Calculated properties

CrGeAl₂ (I4/mmm) by PBEsol+SOC => density of states within about 0.4 eV of the Fermi level 0.571 states/eV per atom, largest spin moment on one atom 2.055 μB, largest orbital moment on one atom, in size 0.017 μB
triclinic CuWO4 (P-1), +3% uniaxial strain along [001] by vdW-DF-C09 => density of states within about 0.4 eV of the Fermi level 0.367 states/eV per atom
Cr₃FeCo₄ (Pmm2) by GGA-PBEsol => density of states within about 0.4 eV of the Fermi level 1.071 states/eV per atom, energy relative to the Fmm2 order 0.240 meV/atom
Ti4CoNi3Si4 (Pm), -4.5% uniaxial strain along [010] by r2SCAN meta-GGA => density of states within about 0.4 eV of the Fermi level 0.560 states/eV per atom, energy relative to the unstrained cell 15.88 meV/atom, uniaxial stress, positive in tension -8.013 GPa